Simulation summary

[harmonic transition-state theory on optB88-vdW//rev-vdW-DF2] the reaction Ir(C2H4)(acac)* → Ir(C2H4)* + acac* on Ir(111), acac: acetylacetonate (remark: the same calculation in rev-vdW-DF2 missed its lab check on barriers; no saddle, and the path may rise further): log10 of the forward rate constant in s⁻¹ (200 °C) = 9.3, log10 of the forward rate constant in s⁻¹ (300 °C) = 10.2, log10 of the forward rate constant in s⁻¹ (400 °C) = 10.8, log10 of the backward rate constant in s⁻¹ (300 °C, per site at unit coverages) = 10.0
[harmonic transition-state theory on optB88-vdW//rev-vdW-DF2] reaction CH* → C* + H* on Ni/Si-terminated NiSi(111) precovered with 7.8 Si per nm², 1.16 nm² of surface per periodic cell (remark: the same calculation in rev-vdW-DF2 missed its lab check on clean surfaces' barriers; the surface itself rearranges): log10 of the forward rate constant in s⁻¹ (200 °C) = -7.9, log10 of the forward rate constant in s⁻¹ (300 °C) = -4.2, log10 of the forward rate constant in s⁻¹ (400 °C) = -1.6, log10 of the backward rate constant in s⁻¹ (300 °C, per site at unit coverages) = -0.9
[harmonic transition-state theory on r2SCAN+rVV10//rev-vdW-DF2] reaction Ru(cymene)(chd)* + O* → Ru(cymene)* + cyclo[CH(O)CH2CH2CHCHCH]* on Ru(0001), chd: 1,3-cyclohexadiene, cymene: p-cymene (remark: the same calculation in rev-vdW-DF2 missed its lab check on barriers; the path may rise further; the barrier may be too low, as DFT didn't follow the whole path; only an estimate, as no saddle converged): log10 of the forward rate constant in s⁻¹ (200 °C, per site at unit coverages) = -20.0, log10 of the forward rate constant in s⁻¹ (300 °C, per site at unit coverages) = -13.9, log10 of the forward rate constant in s⁻¹ (400 °C, per site at unit coverages) = -9.6, log10 of the backward rate constant in s⁻¹ (300 °C, per site at unit coverages) = -27.6
[harmonic transition-state theory on optB88-vdW//rev-vdW-DF2] scission of surface-bound CHCHCO into surface-bound C₂H₂ and CO on Rh(211) (remark: the same calculation in rev-vdW-DF2 missed its lab check on barriers): log10 of the forward rate constant in s⁻¹ (200 °C) = 8.3, log10 of the forward rate constant in s⁻¹ (300 °C) = 9.2, log10 of the forward rate constant in s⁻¹ (400 °C) = 9.9, log10 of the backward rate constant in s⁻¹ (300 °C, per site at unit coverages) = -0.8
[harmonic transition-state theory on RPBE//rev-vdW-DF2] surface reaction SiH₃OC(CH₃)(CHC(CH₃)(O))_ads → acac_ads + SiH₃_ads on Mo(111), acac: acetylacetonate (remark: a lower, chelated state may have been missed; it probably has a faster way to split; only an estimate, as no saddle converged): log10 of the forward rate constant in s⁻¹ (200 °C) = 12.7, log10 of the forward rate constant in s⁻¹ (300 °C) = 12.7, log10 of the forward rate constant in s⁻¹ (400 °C) = 12.7
[harmonic transition-state theory on r2SCAN+rVV10//rev-vdW-DF2] transformation of surface-bound Mo(NH₃)Cl₄ into surface-bound Mo(HCl)(NH₂)Cl₃ on the Mo/N-terminated (001) facet of β-phase Mo₂N (remark: the same calculation in rev-vdW-DF2 missed its lab check on barriers; may include the slab's own magnetism): log10 of the forward rate constant in s⁻¹ (200 °C) = -2.1, log10 of the forward rate constant in s⁻¹ (300 °C) = 0.4, log10 of the forward rate constant in s⁻¹ (400 °C) = 2.1, log10 of the backward rate constant in s⁻¹ (300 °C) = 10.4
[harmonic transition-state theory on r2SCAN+rVV10//rev-vdW-DF2] dissociation of adsorbed Al(CH₃)₂ClF into adsorbed Al(CH₃)₂Cl and an adsorbed F atom on Al-terminated γ-TiAl(110) (remark: the same calculation in rev-vdW-DF2 missed its lab check on barriers; the slab's lower magnetic state isn't used): log10 of the forward rate constant in s⁻¹ (200 °C) = -0.5, log10 of the forward rate constant in s⁻¹ (300 °C) = 1.9, log10 of the forward rate constant in s⁻¹ (400 °C) = 3.7, log10 of the backward rate constant in s⁻¹ (300 °C, per site at unit coverages) = 5.7
[harmonic transition-state theory on r2SCAN+rVV10//rev-vdW-DF2] the reaction SiH3Cl* → SiH2Cl* + H* on Si-terminated Mo3Si(110) (remark: the same calculation in rev-vdW-DF2 missed its lab check on barriers): log10 of the forward rate constant in s⁻¹ (200 °C) = 9.9, log10 of the forward rate constant in s⁻¹ (300 °C) = 10.6, log10 of the forward rate constant in s⁻¹ (400 °C) = 11.0, log10 of the reaction probability per collision from the gas (300 °C) = 0.0
[harmonic transition-state theory on optB88-vdW//rev-vdW-DF2] C₂H₄* ⟶ 2 CH₂* on tetragonal MoSi₂(112) with Si termination (remark: the same calculation in rev-vdW-DF2 missed its lab check on barriers): log10 of the forward rate constant in s⁻¹ (200 °C) = -3.4, log10 of the forward rate constant in s⁻¹ (300 °C) = -0.5, log10 of the forward rate constant in s⁻¹ (400 °C) = 1.6, log10 of the backward rate constant in s⁻¹ (300 °C, per site at unit coverages) = 0.4, log10 of the reaction probability per collision from the gas (300 °C) = -6.7
[harmonic transition-state theory on optB88-vdW//rev-vdW-DF2] HCOOH(ads) → CHOH(ads) + O(ads) on the Cu(111) surface (remark: the same calculation in rev-vdW-DF2 missed its lab check on barriers): log10 of the forward rate constant in s⁻¹ (200 °C) = -7.8, log10 of the forward rate constant in s⁻¹ (300 °C) = -4.4, log10 of the forward rate constant in s⁻¹ (400 °C) = -2.0, log10 of the backward rate constant in s⁻¹ (300 °C, per site at unit coverages) = 10.4, log10 of the reaction probability per collision from the gas (300 °C) = -16.5
[harmonic transition-state theory on optB88-vdW//rev-vdW-DF2] reaction TiCpCl2* → TiCpCl* + Cl* on Si-terminated C49-TiSi2(021) (axes a < c < b) (remark: the same calculation in rev-vdW-DF2 missed its lab check on barriers; the surface itself rearranges; a much lower path may exist): log10 of the forward rate constant in s⁻¹ (200 °C) = 1.4, log10 of the forward rate constant in s⁻¹ (300 °C) = 3.5, log10 of the forward rate constant in s⁻¹ (400 °C) = 5.0, log10 of the backward rate constant in s⁻¹ (300 °C, per site at unit coverages) = 3.4
[harmonic transition-state theory on r2SCAN+rVV10//rev-vdW-DF2] the reaction Ti(NH)F4* → Ti(NH)F3* + F* on N/Ti-terminated TiN(100) (remark: the same calculation in rev-vdW-DF2 missed its lab check on barriers): log10 of the forward rate constant in s⁻¹ (200 °C) = -1.3, log10 of the forward rate constant in s⁻¹ (300 °C) = 1.2, log10 of the forward rate constant in s⁻¹ (400 °C) = 2.9, log10 of the backward rate constant in s⁻¹ (300 °C, per site at unit coverages) = 1.4